Calculated properties

aqueous-phase [Cu(CH2N5)(H2O)], linear, singlet, ligand bound by 1 ring N; ligand, in any protonation state: 5-aminotetrazolate
functional: ωB97M-V/SMD//B3LYP-D4 with 12 explicit outer waters
total intrinsic atomic orbital charge on the outer waters: -0.08 e

aqueous-phase [Ce(NO3)(H2O)7]2+, square antiprismatic, doublet, ligand bound by 1 O; ligand, in any protonation state: nitrate
functional: ωB97M-V/SMD//B3LYP-D4 with 12 explicit outer waters
total intrinsic atomic orbital charge on the outer waters: 0.45 e

aqueous [VF4(H2O)2]²⁻ ion, octahedral, S = 3/2
functional: ωB97M-V/SMD//B3LYP-D4 with 12 explicit outer waters
total intrinsic atomic orbital charge on the outer waters: -0.57 e

aqueous [SnF2(OH)2(H2O)2], octahedral, singlet
functional: ωB97M-V/SMD//B3LYP-D4 with 12 explicit outer waters
total intrinsic atomic orbital charge on the outer waters: 0.19 e

aqueous-phase [Co(HO2)(H2O)5]2+, octahedral, quintet, ligand bound by 1 O, protonated at O; ligand, in any protonation state: peroxide
functional: ωB97M-V/SMD//B3LYP-D4 with 12 explicit outer waters
remark: a ligand is largely a radical, so the oxidation state is only formal
total intrinsic atomic orbital charge on the outer waters: 0.66 e

aqueous [Cd(C2H3N3)(H2O)5]²⁺, octahedral, singlet, ligand bound by 1 ring N, protonated at ring N; ligand, in any protonation state: 1,2,4-triazole
functional: ωB97M-V/SMD//B3LYP-D4 with 12 explicit outer waters
total intrinsic atomic orbital charge on the outer waters: 0.54 e

aqueous-phase [Sn(HO2)2(OH)2(H2O)2], octahedral, singlet, ligand bound by 2 O, protonated at O ×2; ligand, in any protonation state: peroxide
functional: ωB97M-V/SMD//B3LYP-D4 with 12 explicit outer waters
total intrinsic atomic orbital charge on the outer waters: 0.02 e

aqueous-phase [Co(C2H2N3)(H2O)5]+, octahedral, quartet, ligand bound by 1 ring N; ligand, in any protonation state: 1,2,4-triazole
functional: ωB97M-V/SMD//B3LYP-D4 with 12 explicit outer waters
total intrinsic atomic orbital charge on the outer waters: 0.19 e

aqueous-phase [Ni(NH3)(H2O)5]2+, octahedrally coordinated, triplet spin state
functional: ωB97M-V/SMD//B3LYP-D4 with 12 explicit outer waters
total intrinsic atomic orbital charge on the outer waters: 0.49 e

aqueous-phase [RhCl(H2O)5]2+, octahedral, S = 0
functional: ωB97M-V/SMD//B3LYP-D4 with 12 explicit outer waters
total intrinsic atomic orbital charge on the outer waters: 0.76 e

aqueous-phase [Ru(C7H4O3)(H2O)4]+, octahedral, doublet, ligand bound by 1 carboxyl O and 1 phenolic O; ligand, in any protonation state: salicylate
functional: ωB97M-V/SMD//B3LYP-D4 with 12 explicit outer waters
total intrinsic atomic orbital charge on the outer waters: 0.45 e

aqueous-phase [Cd(C2O4)(H2O)4], octahedral, singlet, ligand bound by 2 carboxyl O; ligand, in any protonation state: oxalate
functional: ωB97M-V/SMD//B3LYP-D4 with 12 explicit outer waters
total intrinsic atomic orbital charge on the outer waters: 0.14 e